When NaCaSbO4 [#91] is calculated with DFT (r2SCAN), the calculated band gap is 3.40 eV.
We ran DFT (r2SCAN) on chalcopyrite MgGeAs2 and found that its D_calc is 4.15 g/cm³, its E_hull (compound itself excluded from the hull) is 8 meV per atom and its crystal binding energy relative to isolated atoms is 3.19 eV atom⁻¹.